Simulation summary

1. dissociation of adsorbed SiH3Cl into SiH3* and Cl* on Si-terminated MoSi2(112) (tetragonal phase) bearing 4.0 N(CH3)2 per nm², surface cell area 1.24 nm²: harmonic transition-state theory on optB88-vdW//rev-vdW-DF2 (remark: the same calculation in rev-vdW-DF2 missed its lab check on clean surfaces' barriers; an adsorbed state may be short-lived; the barrier may be too low, as DFT didn't follow the whole path) common logarithm of the rate constant of the back reaction in s⁻¹ per site, at 300 °C and unit coverages -4.3
2. glassy In2O3, O atom (of a hydroxyl; neighbours In at 2.08 Å (which has 4 O), In at 2.31 Å (5 O); H at 0.968 Å; 0.97 Å from the defect) at interstitial H (charge -1; as a hydroxyl; nearest metals In at 2.7 Å, In at 2.8 Å, In at 2.9 Å, In at 3.2 Å and In at 3.7 Å): r²SCAN (remark: such values missed their lab check; a learned potential made the glass; metals trap two of the electrons, and in HSE06 such forms are almost never as stable as charge +1) ¹⁷O quadrupolar coupling constant C_Q -6.29 MHz, electric field gradient asymmetry parameter 0.58
3. single Ti atom adsorbed at the B step edge (triangular microfacet) of Ir(111): transition-state theory on PBEsol with r2SCAN+rVV10's prefactor (remark: the same calculation in r2SCAN+rVV10 missed its lab check on barriers) terrace hopping rate per path at 25 °C 1.4e+06 s⁻¹, terrace hopping rate per path at 100 °C 2.7e+07 s⁻¹, terrace hopping rate per path at 250 °C 8e+08 s⁻¹, terrace hopping rate per path at 400 °C 5.2e+09 s⁻¹
4. parallel BN bilayer along the Ab Bc → Ab Ca sliding path, at 8 GPa vertical pressure, sites listed from the bottom up, capitals for anions: rev-vdW-DF2 (remark: not checked against measurements; this method probably binds layers somewhat too strongly) E_barrier for interlayer sliding 13.35 meV per unit cell, barrier height per unit area along the sliding path 2.450 meV Å⁻²
5. amorphous oxide of In and Ga in the atomic ratio 1:5, O atom (bonded to 3 Ga; 3.86 Å from the defect) at an O vacancy with one H 3.0 Å away (charge -1; as H on metal; the missing O was bonded to 3 Ga; the metals nearest to the vacant site are Ga at 1.4 Å, Ga at 1.7 Å, Ga at 2.2 Å, Ga at 3.5 Å and Ga at 3.5 Å): r²SCAN (remark: not checked against measurements; a learned potential made the glass; metals trap two of the electrons, and in HSE06 such forms are almost never as stable as charge +1; includes a lasting rearrangement of the glass; without the cell's charged background, about 0.2 eV higher per unit of positive charge; with the core hole its sign may differ) initial-state O 1s core-level shift (CLS) from the mean O binding energy in the defect-free film 0.53 eV, initial-state contribution to the O 1s binding energy shift, referenced to the same atom with no defect present -0.06 eV
6. amorphous oxide of In and Zn in the atomic ratio 5:1, In atom (bonded to 5 O; to 6 O without the defect; 2.55 Å from the defect) at an O vacancy holding one H (charge +1; as H on metal; the missing O was bonded to 2 In and 1 Zn; nearest metals Zn at 1.9 Å, In at 2.2 Å, In at 2.6 Å, Zn at 2.7 Å and In at 3.3 Å): r²SCAN (remark: not checked against measurements; a learned potential made the glass; includes a lasting rearrangement of the glass; without the cell's charged background, about 0.2 eV higher per unit of positive charge; with the core hole its sign may differ) initial-state In 1s core-level shift (CLS) from the mean In binding energy in the defect-free film 0.07 eV, initial-state contribution to the In 1s binding energy shift, referenced to the same atom with no defect present 0.53 eV
7. plasma-free ALD of Rh on Rh(211) (step 1: Rh(C5H5)(CO)2, step 2: O2, step 3: H2), doses: 10 Pa for 2 s then 100 Pa for 10 s then 100 Pa for 10 s, with 5 s purges: a mean-field microkinetic model on optB88-vdW//rev-vdW-DF2 (worse than guessing on published processes) (remark: this model missed its lab check; every site acts as a step edge in the model; the precursor already loosens a ligand as it lands; the model has no sink for the precursor's carbon, so any that stays limits growth; saturation is unsure, as dense layers rebuild the surface; self-limited growth) net growth per cycle (GPC) of Rh at 200 °C 2.1 atoms/nm², net growth per cycle (GPC) of Rh at 300 °C 4.0 atoms/nm², net growth per cycle (GPC) of Rh at 400 °C 3.9 atoms/nm²
8. N diffusion along the Σ7 (321)[-111] symmetric tilt grain boundary in bcc Ta: r²SCAN (remark: this method missed its lab check) relative energy of substitutional N, referenced to the most stable N state there 1.44 eV, energy penalty for interstitial occupancy by N relative to its most stable state there 0.00 eV
9. amorphous oxide of Ga and Zn in the atomic ratio 5:1, O atom (bonded to 3 Ga; 3.62 Å from the defect) at interstitial H (charge -1; as a hydroxyl; nearest metals Ga at 2.5 Å, Ga at 2.5 Å, Ga at 2.5 Å, Zn at 2.6 Å and Ga at 3.2 Å): LAK on r2SCAN geometries (remark: such values missed their lab check; a learned potential made the glass; metals trap two of the electrons) ¹⁷O quadrupolar coupling constant C_Q 5.88 MHz
10. α-Al2O3 [R-3c], Tc on Al's site, charge -1, spin 1/2, about C3 symmetry, nucleus: O with 3 Al at 1.81 to 1.98 Å and 1 Tc at 2.10 Å, 2.1 Å from the atom with the most spin, mean of 3 alike: r2SCAN on HSE06 geometries electric quadrupole interaction constant eQV_zz/h of O-17 2.32 MHz, Voronoi atomic spin population ρ 0.023 electrons
11. clean Cu(100), C atom (bonded to H and 2 O) of intact adsorbed HCOOH, areal coverage of 0.99 per square nanometer: PBEsol ΔSCF on r2SCAN+rVV10 geometries (remark: not checked against measurements) work-function-corrected C 1s binding-energy shift (φ of the adsorbate-free surface added) relative to C coordinated by H and 2 O in the free HCOOH molecule -3.38 eV
12. 4H-SiC (P63mc) with Cd on 1.56% of the C sites (7.6×10²⁰ cm⁻³), periodic array of neutral dopants, site beside 4 Si (hexagonal), at the undoped r2SCAN lattice, site symmetry 3m, no spin-orbit coupling: LAK on r2SCAN geometries (remark: not checked against measurements) theoretical mean energy of the lowest minority-spin Cd p level in the gap (above the valence band edge) 1.91 eV, theoretical bottom of the lowest minority-spin Cd p level in the gap (above the valence band edge) 1.85 eV, theoretical top of the lowest minority-spin Cd p level in the gap (above the valence band edge) 1.96 eV, filling of the lowest minority-spin Cd p level in the gap 100 %, share on Cd of the lowest minority-spin Cd p level in the gap 28 %